{"compound": "CdCN2 (cadmium carbodiimide)", "space_group": "No. 166", "system": "(11-20)-plane biaxial strain: +3%", "method": "revPBE0", "calculated bandgap [eV]": 4.06}